Simulation summary

[rSCAN] Lu2Pb2O7 (space group Fd-3m), on the lattice of Lu2Ru2O7: calculated smallest direct gap = 2.027 eV
[DFT-r2SCAN] LiAgC2 (space group P-6m2): elastic constant C33 = 411.8 GPa, elastic constant C44 = 2.97 GPa, Poisson's ratio (Hill average) = 0.310
[DFT-HSE06] CaGe4O9 (space group C2), under biaxial strain of +1% in the (010) plane, other dimensions fixed: calculated smallest direct gap = 4.985 eV
[DFT-r2SCAN] BaCaMg4P4 (space group Cmme): calculated smallest direct gap = 1.280 eV
[PET-OMAD-S (machine-learned potential)] Ti2GaC (space group R3m): elastic constant C44 = 88.90 GPa, Poisson's ratio (Hill average) = 0.217, longitudinal speed of sound in a polycrystal = 6.852 km/s, transverse speed of sound in a polycrystal = 4.117 km/s, elastic Debye temperature = 571.2 K
[DFT-PBEsol] Li2FeGeSe4 (space group Pmn2_1): energy of formation = -0.58 eV/atom
[DFT-HSE06] CaYAu2Sn2 (space group P-3m1), constrained to the CaYCu2Sn2 lattice: calculated band gap = 0.00 eV
[MACE-MPA-0+D3(BJ) (machine-learned potential)] CI3F (space group Pnma), under an applied pressure of 6 GPa: volume = 24.8 Å³/atom
[SG4] Zr6CN4O (space group C2): calculated band gap = 0.00 eV
[DFT-PBEsol] YMn2Co2 (space group I4/mmm) (remark: not the ground state): volume = 14.3 Å³/atom
[SevenNet-l3i5 (machine-learned potential)] ScMnGe (space group P4/nmm): lowest optical phonon at the zone centre (negative if imaginary) = 86.44 cm⁻¹
[MS-PBEl] Pd3Pt3Si8 (space group P2/m): density of states within about 0.4 eV of the Fermi level = 0.324 states/eV per atom
[MACE-MPA-0 (machine-learned potential)] Mn5Ge (space group R32) (remark: not the ground state; without LO-TO splitting): top optical phonon = 234 cm-1
[DFT-PBEsol] La2NOCl (space group P3m1), constrained to the Ac2NOCl lattice: mean distance to the nearest neighbour = 2.516 Å, mean distance from the La site to its 4 nearest neighbours = 2.432 Å
[EAM (force field)] Cr3Si-type Mo3Al, uniaxial [111] strain of +2%: volume = 16.6 Å³/atom
[DFT-r2SCAN] Sc4HfTaCo6 (space group I4/mmm): bulk modulus = 126 GPa